Simulation summary

Within r2SCAN+rVV10, the reaction PH3(g) + Cl* → PH2* + HCl(g) (exchange with a surface group; the two bonds swap partners) at a surface Si atom on Cl/Si(001)-(2×1) (2.36 nm² simulation cell) (remark: not checked against measurements; includes a rearrangement after desorption) is found to have an energy cost of desorbing the gaseous product from the surface of -0.25 eV.
a Pca2_1 Hf0.5Zr0.5O2 (001) slab in vacuum (6 cation layers) (polar along c, Hf and Zr ordered in alternate layers, positive face with 4 adsorbed H2O minus 1 H⁺, negative face with 4 adsorbed H2O plus 1 H⁺, all per 26 Å²) was studied in r2SCAN on r2SCAN+rVV10 geometries (remark: not checked against measurements; rough, as the bare film leaves this phase), where its reaction energy per cell of the bare film taking up H2O (negative when exothermic) equals -8.516 eV.
Within r²SCAN, an O atom (bonded to 2 Ga and 1 Zn; 2.97 Å from the defect) at an O vacancy holding two H (charge +2; as one H on metal and a hydroxyl; the missing O was bonded to 2 In, 1 Ga and 1 Zn; nearest metals In at 2.0 Å, Zn at 2.1 Å, Ga at 2.3 Å, In at 2.8 Å and Zn at 3.2 Å) in glassy InGaZnO4 (remark: not checked against measurements; a learned potential made the glass; without the cell's charged background, about 0.2 eV higher per unit of positive charge; with the core hole its sign may differ) is found to have an O 1s binding energy shift in the initial-state approximation, relative to the O mean in the pristine film of 0.63 eV and an O 1s binding energy shift in the initial-state approximation, relative to the same atom without the defect of 0.04 eV.
the aqueous cleavage of the Si-O bond of Si(CH3)2(OSi(CH3)3)-OSi(CH3)3 by acid hydrolysis with H3O⁺ (3 additional explicit water molecules, 1 M etchant, direct pathway without adduct formation) was studied in LC-ωPBE-D3(BJ)/SMD//B3LYP-D4 (remark: this method missed its lab check; probably too high, as the hydronium must stay beside the bond), where its ΔGRC relative to isolated reactants (T = 25 °C) equals 23.7 kJ mol⁻¹ and its Gibbs free energy of the product complex relative to the separated reactants at 25 °C equals 36.6 kJ mol⁻¹.
The etch step HBr(g) → Br (on 1 Hf) + H (on 1 O) (HBr splitting its H-Br bond, starting over Hf and O) on fluorinated monoclinic HfO2(001), with 7.6 bridging F per nm² (in-plane supercell area: 1.06 nm2) was studied in HSE06-D3(BJ)//r2SCAN+rVV10 (remark: not checked against measurements; the surface is metastable, as it has a lower form), where its adsorption energy of the reactant in the initial state, negative when bound equals -0.60 eV and its product energy with respect to the separated reactants equals -1.51 eV.
Within LAK on r2SCAN geometries, an In atom (bonded to 5 O and 1 H; to 6 O without the defect; 1.99 Å from the defect) at an O vacancy holding one H (charge +1; as H on metal; the missing O was bonded to 2 In, 1 Ga and 1 Zn; nearest metals In at 2.0 Å, In at 2.2 Å, Ga at 2.3 Å, Zn at 2.9 Å and Ga at 3.3 Å) in amorphous In-Ga-Zn oxide (In:Ga:Zn = 3:1:2) (remark: such values missed their lab check, which had only other elements; a learned potential made the glass; the sign means little, as η is near 1) is found to have a C_Q (e²qQ/h) of ¹¹⁵In of 137 MHz.
An O atom (neighbours Ga at 1.81 Å (which has 4 O), Zn at 1.93 Å (4 O), Zn at 1.95 Å (4 O); 3.37 Å from the defect) at an O vacancy holding one H (charge -1; as H on metal; the missing O was bonded to 2 Ga and 1 Zn; nearest metals Zn at 1.6 Å, Ga at 1.8 Å, Zn at 3.0 Å, Ga at 3.2 Å and Zn at 3.3 Å) in amorphous Ga-Zn-O with Ga:Zn = 1:2 was studied in HSE06 ΔSCF on r2SCAN geometries (remark: not checked against measurements; a learned potential made the glass; metals trap two of the electrons, and in HSE06 such forms are almost never as stable as charge +1; without the cell's charged background, about 0.2 eV higher per unit of positive charge), where its O 1s core-level shift (CLS) from the mean O binding energy in the pristine film equals 0.19 eV.
Within a collision-limit estimate on ωB97M(2)//PBE0-D3(BJ), the gas-phase reaction AlF3(OMe2) → AlF3 + Me2O (remark: not checked against measurements) is found to have a log10(k∞,max/s⁻¹) at 200 °C of 1.3, a log10(k∞,max/s⁻¹) at 300 °C of 4.2 and a log10(k∞,max/s⁻¹) at 400 °C of 6.1.